Si₂Y₃ [P4/mbm, No. 127], neutral vacant Si site, supercell size: 30 atoms | HISS | density of states within about 0.4 eV of the Fermi level 0.623 states/eV per atom
N₃Ti₂Zr₂(001) slab [C2/m, No. 12], 10.2 Å thick film | HSE06 (remark: doubtful: it includes the strain energy of another functional's geometry) | surface energy 2.1 J/m²
Mg₃S₄Te₂Zn₃ [P3m1, No. 156], Br-for-S substitution (site 2 of 4), on 1 of 12 sublattice sites | PBEsol | calculated widest gap near the Fermi level 0.221 eV | calculated gap between filled and empty levels 0.000 eV
Y2Cu4AlGe3 [C222], Sn substituting for Ge (5-fold site), 1 in 9 | HSE06 | substitution energy 0.6 eV
GeHf₂Nb [P4/mmm, No. 123] | PBEsol | density of states within about 0.4 eV of the Fermi level 0.744 states/eV per atom
Al₄Ga₂LaPd [P4/mmm, No. 123], neutral vacant Ga site, supercell size: 32 atoms | TASK | density of states within about 0.4 eV of the Fermi level 0.235 states/eV per atom
C₈Si₅Ti₃ [P3m1, No. 156], P-for-Si substitution (site 1 of 5), doped with 20% phosphorus | HSE06 (remark: doubtful: the moment doesn't fit the electron count, so bands are partly filled on this k-mesh) | calculated gap between filled and empty levels 0.000 eV | net spin moment of the cell 0.520 μB | largest spin moment on one atom 0.183 μB
Ge₆HfNi₆(101̄1) slab [P6/mmm, No. 191], 3.8 Å thick film | vdW-DF-cx (remark: doubtful: it includes the strain energy of another functional's geometry) | surface energy 1.8 J/m²
L12 FePd₃, In-for-Pd substitution, on 1 of 24 sublattice sites | r²SCAN | lattice constant a 3.875 Å | mean distance from the doped site to its 12 nearest neighbours 2.779 Å | change in volume per atom 1.151 %
alpha-Np(001) slab, 5.9 Å thick film | LDA+SOC | work function 3.2 eV
Co₂Ni₃ [I4/mmm, No. 139] | WC | magnetic moment 1.1 μB per atom
La2FePdO6 [R-3], (11-20) surface, 5.6 Å film | r²SCAN+rVV10 (remark: not the ground state) | electron affinity 5.0 eV
AgAl₂Cu₂Pt₃ [Pmmm, No. 47], neutral Al-on-Cu antisite, 32 atoms per supercell, pure elements as reference | BEEF-vdW (remark: doubtful: it includes the strain energy of another functional's geometry) | formation energy -0.8 eV
Co₅Fe₂Ti(100) slab [I4/mmm, No. 139], 9.6 Å thick film | PBEsol (remark: doubtful) | work function 4.8 eV
MnPd14Ga [P4/mmm] | HSE06 | density of states within about 0.4 eV of the Fermi level 0.504 states/eV per atom | spin polarisation near the Fermi level -43.27 % | largest spin moment on one atom 4.406 μB
beta-BaF₆Zr(110) slab, 12.6 Å thick film | HSE03 | calculated band gap 8.2 eV
AlB4N5 [I-4], Pb substituting for Al, 1 in 4 | r²SCAN | net spin moment of the cell 1 μB | largest spin moment on one atom 0.178 μB
TiTa2Mo [Immm], (010) surface, 6.9 Å film | LDA | density of states within about 0.2 eV of the Fermi level 1.325 states/eV per atom
Mo₂N(100) slab [Pmmn, No. 59], 7.2 Å thick film | r²SCAN | density of states within about 0.2 eV of the Fermi level 0.617 states/eV per atom
Bi₂O₂Se [I4/mmm, No. 139], Cd-for-Bi substitution, on 1 of 10 sublattice sites | r²SCAN | largest spin moment on one atom 0.198 μB
GaRh₃(100) slab [I4/mmm, No. 139], 3.8 Å thick film | r²SCAN | work function 4.9 eV
CaMg₂Pd₉ [P4/mmm, No. 123], Pt-for-Pd substitution (site 3 of 4), on 1 of 18 sublattice sites | mBEEF | density of states within about 0.4 eV of the Fermi level 0.781 states/eV per atom
Gd₂O₇Si₂(010) slab [P2₁/c, No. 14], 5.5 Å thick film | rigid-ion Morse (force field) | surface energy 1.1 J/m²
Br₆Tl₂Zr [R3̄, No. 148] | LDA | mean electronic relative permittivity 5.001 | long-wavelength refractive index (mean over directions) 2.236
CaCu₃O₄ [Cmmm, No. 65], Y-for-Ca substitution, on 1 of 4 sublattice sites | PBEsol (remark: doubtful) | substitution energy -1.8 eV
Ag₃NiPd₂Sn₂ [Pm, No. 6], Au-for-Pd substitution (site 2 of 2), on 1 of 8 sublattice sites | HSE06 | density of states within about 0.4 eV of the Fermi level 0.331 states/eV per atom
Ir₂NpSi₂ [P4/nmm, No. 129], Zn-for-Si substitution (5-fold site), doped with 12.5% zinc | r²SCAN (remark: not the ground state) | density of states within about 0.4 eV of the Fermi level 0.746 states/eV per atom | spin polarisation near the Fermi level 38.26 % | net spin moment of the cell 15.11 μB | largest spin moment on one atom 3.591 μB
AuLaYZn [F4̄3m, No. 216], neutral Au-on-Zn antisite, 32 atoms per supercell, pure elements as reference | r²SCAN | formation energy -1.1 eV
Ge₂Sn [Pmm2, No. 25], In-for-Sn substitution (site 2 of 4), on 1 of 8 sublattice sites | MACE-MPA-0 (machine-learned potential) | substitution energy 0.1 eV
IrMn₂N [P6̄m2, No. 187] | r²SCAN (remark: doubtful: a missing or small moment may come from starting with too little spin, or none) | density of states within about 0.2 eV of the Fermi level 0.970 states/eV per atom
Ir₃Ru [I4/mmm, No. 139], Fe-for-Ir substitution (site 2 of 2), on 1 of 24 sublattice sites | HSE06 (remark: doubtful) | net spin moment of the cell 3.462 μB
As₂BaP [C2/m, No. 12], S-for-P substitution, on 1 of 8 sublattice sites | r²SCAN+SOC (remark: doubtful: it includes the strain energy of another functional's geometry) | substitution energy 0.9 eV